Calculations on a free-standing (001) film of 6 cation layers cut from monoclinic (P21/c) Hf0.5Zr0.5O2 (Hf and Zr in alternate planes, with 3 H2O taken up on each face per 27 Å² cell) with r²SCAN+rVV10 (remark: not checked against measurements; some molecules are loosely bound and turn easily; sensitive to the arrangement of H; the k-mesh can miss a band edge) yield a higher of the two faces' vacuum levels minus the valence band edge energy of 7.18 eV, an E_vac − E_CBM at the surface with the higher vacuum level of 2.75 eV and a depth of the conduction band minimum below the lower of the two surface vacuum levels of 1.60 eV.